{"compound": "monoclinic Rb₃RhCl₂F₄", "space_group": "C2/m", "method": "HLE17", "remark": "doubtful", "electron effective mass [mₑ]": 6.91}
{"compound": "Mn2GaGe", "space_group": "I4mm", "system": "(100) surface, 4.1 Å film", "method": "PBEsol", "remark": "doubtful", "E_surf [J m-2]": 2.07}
{"compound": "tetragonal LaRuGe", "space_group": "P4/nmm", "method": "v2-sregTM", "mean density of states in a window of roughly ±0.4 eV centred on E_F [states/eV per atom]": 0.704}
{"compound": "monoclinic NaLiMn₃Te₄", "space_group": "Cm", "method": "SCAN", "orientationally averaged effective hole mass (harmonic average) [mₑ]": 0.392, "maximum local spin moment [Bohr magnetons]": 4.431}